Computed values

| Formula | Symmetry | Case | Method | Density of states within about 0.4 eV of the Fermi level [states/eV per atom] |
|---|---|---|---|---|
| CuRh | I4_1/amd | neutral Rh-on-Cu antisite, calculated in a cell of 32 atoms | DFT-r2SCAN | 1.119 |